Calculated properties

With DFT (PBEsol), we obtain for a neutral P vacancy (site 3 of 7) in In4Ga4P7As (P1) (32-atom cell) a mean outward shift of the defect site's first shell of neighbours of -0.260 Å and a largest shift of a host atom of 0.632 Å.
With DFT (r2SCAN), we obtain for a neutral missing ruthenium atom in intermetallic Ta2NbRu (Fm-3m, No. 225) (32 atoms/cell) a mean outward shift of the defect site's first shell of neighbours of -0.005 Å and a largest shift of a host atom of 0.009 Å.
Calculations on a neutral missing palladium atom (9-fold site) in intermetallic SrPd2Bi2 (P-1, No. 2) (30 atoms/cell) with DFT (r2SCAN) yield a mean outward shift of the defect site's first shell of neighbours of -0.008 Å and a largest shift of a host atom of 0.130 Å.
With DFT (r2SCAN), we obtain for a neutral Zr-on-Nb antisite (site 1 of 2) in ZrNb3C4 (R-3m) (32-atom cell) a mean outward shift of the defect site's first shell of neighbours of 0.041 Å and a largest shift of a host atom of 0.043 Å.
Calculations on neutral antisite scandium on the nickel sublattice in intermetallic Sc4Ru2NiGa (R-3m, No. 166) (32 atoms/cell) with DFT (r2SCAN) yield a mean outward shift of the defect site's first shell of neighbours of 0.124 Å and a largest shift of a host atom of 0.140 Å.
Calculations on a neutral missing aluminum atom (site 1 of 2) in AlSeO4F (P-1, No. 2) (28 atoms/cell) with DFT (r2SCAN) yield a mean outward shift of the defect site's first shell of neighbours of -0.047 Å and a largest shift of a host atom of 0.360 Å.
With DFT (r2SCAN), we obtain for a neutral Ce vacancy in CeNi2P2 (I4/mmm) (25-atom cell) a mean outward shift of the defect site's first shell of neighbours of -0.014 Å and a largest shift of a host atom of 0.030 Å.
Calculations on a neutral missing aluminum atom in Ti2AlC (titanium aluminum carbide) (R3m, No. 160) (64 atoms/cell) with DFT (r2SCAN) yield a mean outward shift of the defect site's first shell of neighbours of 0.024 Å and a largest shift of a host atom of 0.126 Å.
With DFT (r2SCAN), we obtain for a neutral missing magnesium atom (site 2 of 2) in Mg2Hg5Te7 (magnesium mercury telluride) (Cm, No. 8) (42 atoms/cell) a mean outward shift of the defect site's first shell of neighbours of -0.184 Å and a largest shift of a host atom of 0.369 Å.
Calculations on a neutral S vacancy (site 2 of 2) in Zn5S2SeTe2 (R3m) (40-atom cell) with DFT (r2SCAN) yield a mean outward shift of the defect site's first shell of neighbours of -0.162 Å and a largest shift of a host atom of 0.861 Å.
With DFT (r2SCAN), we obtain for a neutral La vacancy (next to 3 Au, 2 Ir and 1 Pd) in La8Ir3PdAu4 (R-3m) (32-atom cell) a mean outward shift of the defect site's first shell of neighbours of -0.854 Å and a largest shift of a host atom of 1.631 Å.
With r²SCAN+rVV10, we obtain for a neutral missing molybdenum atom (site 2 of 3) in Mo3VSeTe7 (P3m1, No. 156) (36 atoms/cell) a mean outward shift of the defect site's first shell of neighbours of -0.058 Å and a largest shift of a host atom of 0.072 Å.
Calculations on a neutral missing molybdenum atom (site 4 of 5) in TaMo7N8 (tantalum molybdenum nitride) (Cm, No. 8) (32 atoms/cell) with DFT (PBEsol) yield a mean outward shift of the defect site's first shell of neighbours of 0.004 Å and a largest shift of a host atom of 0.113 Å.
With DFT (r2SCAN), we obtain for a neutral Li vacancy in LiScPb2O6 (R3) (40-atom cell) a mean outward shift of the defect site's first shell of neighbours of 0.110 Å and a largest shift of a host atom of 0.129 Å.
With DFT (PBEsol), we obtain for neutral antisite gallium on the tin sublattice in intermetallic Ga6AlSn (P4/mmm, No. 123) (32 atoms/cell) a mean outward shift of the defect site's first shell of neighbours of -0.079 Å and a largest shift of a host atom of 0.133 Å.
Calculations on a neutral missing selenium atom (site 1 of 3) in TiSn3S5Se3 (P1, No. 1) (24 atoms/cell) with r²SCAN+D3(BJ) yield a mean outward shift of the defect site's first shell of neighbours of 0.126 Å and a largest shift of a host atom of 0.375 Å.
With hybrid DFT (HSE06), we obtain for a neutral missing oxygen atom (3-fold site) in CaBi2SnO6 (calcium bismuth tin oxide) (R3, No. 146) (40 atoms/cell) a mean outward shift of the defect site's first shell of neighbours of -0.239 Å and a largest shift of a host atom of 0.266 Å.
Calculations on a neutral Si vacancy (next to 2 C) in Si2C (I-4m2) (54-atom cell) with DFT (r2SCAN) (remark: doubtful: the result may have an error that comes from the set-up or the analysis) yield a mean outward shift of the defect site's first shell of neighbours of 0.198 Å.
With DFT (r2SCAN), we obtain for a neutral Si-on-Ge antisite (site 5 of 7) in Ge7Si4C (Cm) (36-atom cell) a mean outward shift of the defect site's first shell of neighbours of -0.033 Å and a largest shift of a host atom of 0.034 Å.
Calculations on neutral antisite titanium on the barium sublattice (site 1 of 2) in Ba3Ti2MnO9 (barium titanium manganese oxide) (P-3m1, No. 164) (45 atoms/cell) with DFT (r2SCAN) (remark: doubtful: the cell's symmetry or starting geometry may have kept it from a lower structure) yield a mean outward shift of the defect site's first shell of neighbours of -0.078 Å and a largest shift of a host atom of 0.106 Å.
With DFT (r2SCAN), we obtain for a neutral missing tin atom (5-fold site) in Ba2Mg4Sn3Ge (barium magnesium tin germanide) (P-4m2, No. 115) (30 atoms/cell) a mean outward shift of the defect site's first shell of neighbours of -0.013 Å and a largest shift of a host atom of 0.393 Å.
Calculations on a neutral missing lutetium atom in α-potassium lutetium tungstate (48 atoms/cell) with DFT (r2SCAN) yield a mean outward shift of the defect site's first shell of neighbours of 0.129 Å and a largest shift of a host atom of 0.350 Å.
With DFT (r2SCAN), we obtain for a neutral missing strontium atom in intermetallic SrY3In4 (P4/mmm, No. 123) (32 atoms/cell) a mean outward shift of the defect site's first shell of neighbours of -0.239 Å and a largest shift of a host atom of 0.239 Å.
Calculations on neutral antisite copper on the gold sublattice (next to 3 Bi, 2 Cu and 3 Sn) in intermetallic Au2Cu2Sn3Bi (P3m1, No. 156) (32 atoms/cell) with DFT (r2SCAN) yield a mean outward shift of the defect site's first shell of neighbours of -0.080 Å and a largest shift of a host atom of 0.115 Å.
Calculations on a neutral missing nitrogen atom (site 5 of 8) in Ga2AlB5N8 (Pm, No. 6) (32 atoms/cell) with DFT (r2SCAN) yield a mean outward shift of the defect site's first shell of neighbours of 0.137 Å and a largest shift of a host atom of 0.303 Å.
With DFT (r2SCAN), we obtain for neutral antisite gallium on the magnesium sublattice (12-fold site) in intermetallic Mg6CuGa2 (P-62m, No. 189) (27 atoms/cell) a mean outward shift of the defect site's first shell of neighbours of -0.069 Å and a largest shift of a host atom of 0.237 Å.
Calculations on a neutral missing oxygen atom (4-fold site) in Bi2InFeO6 (bismuth indium iron oxide) (R3, No. 146) (30 atoms/cell) with DFT (r2SCAN) yield a mean outward shift of the defect site's first shell of neighbours of -0.055 Å and a largest shift of a host atom of 0.489 Å.
Calculations on neutral antisite silicon on the germanium sublattice in Zn2GeSiN4 (Pm, No. 6) (32 atoms/cell) with hybrid DFT (HSE06) yield a mean outward shift of the defect site's first shell of neighbours of -0.097 Å and a largest shift of a host atom of 0.118 Å.
With DFT (r2SCAN), we obtain for a neutral missing palladium atom in LiLuPdGe (lithium lutetium palladium germanide) (F-43m, No. 216) (32 atoms/cell) a mean outward shift of the defect site's first shell of neighbours of -0.113 Å and a largest shift of a host atom of 0.204 Å.
Calculations on neutral antisite phosphorus on the rhodium sublattice (14-fold site) in Sc2Rh5P2 (scandium rhodium phosphide) (P4/mmm, No. 123) (36 atoms/cell) with DFT (r2SCAN) yield a mean outward shift of the defect site's first shell of neighbours of 0.009 Å and a largest shift of a host atom of 0.064 Å.
Calculations on a neutral missing antimony atom (site 1 of 3) in Sr2AgCu3Sb4 (strontium silver copper antimonide) (P-4m2, No. 115) (30 atoms/cell) with DFT (r2SCAN) yield a mean outward shift of the defect site's first shell of neighbours of 0.115 Å and a largest shift of a host atom of 0.162 Å.
Calculations on a neutral missing sulfur atom (3-fold site) in Rh3S8 (rhodium sulfide) (R-3, No. 148) (33 atoms/cell) with DFT (r2SCAN) yield a mean outward shift of the defect site's first shell of neighbours of -0.015 Å and a largest shift of a host atom of 0.205 Å.